DFT results

| Formula | Symmetry | System | Method | Electron affinity [eV] |
|---|---|---|---|---|
| Ag2CdSiTe2Se2 | C2 | (100) surface, ending in half a plane of Ag over Te, from the bulk band edges | r2SCAN+rVV10 | 4.16 |